Computed values

[DFT-HSE06] C on Si's site near the interface of nitrided SiO2 on the polar faces of 4H-SiC, 1.9 Å into the amorphous SiO2 from interface 2, the C face, (000-1), of 4H-SiC against nitrided SiO2, at a site bonded to 4 O (remark: one site in one model; includes a wider rearrangement of the stack; its rebonding leaves an atom further out short of a bond; involves a charge that breaks a bond of the interface's own; not converged with the cell's size; this method missed its lab check): vertical transition level for charge -1 to -2 above the VBM of 4H-SiC = 2.80 eV, relaxation energy after the vertical transition from charge -1 to -2 = 0.58 eV, ΔQ = (Σ mi ΔR_i²)^½ between charge states -1 and -2 = 1.4 amu^½ Å